{"compound": "low-density a-InGaZnO4 (ρ = 5.24 g/cm³)", "system": "O atom (bonded to 1 In, 1 Ga and 1 Zn; 3.99 Å from the defect) at an O vacancy (charge 0; the missing O was bonded to 1 In, 1 Ga and 1 Zn; nearest metals Ga at 1.5 Å, Zn at 1.7 Å, In at 2.3 Å, Zn at 3.0 Å and Zn at 3.2 Å)", "method": "HSE06 on r²SCAN geometries", "remark": "such values missed their lab check; a learned potential made the glass; the structure isn't a minimum in HSE06", "NQCC C_Q for ¹⁷O [MHz]": 3.96}